Calculated properties

MS0 gives monoclinic NiWB₂ in Pm a density of states within about 0.4 eV of the Fermi energy of 0.369 states/eV per atom. r²SCAN+D3(BJ) gives tetragonal MgAl₂Se₄ in I4̄ (remark: without LO-TO splitting) a highest Γ-point phonon frequency of 382 cm-1.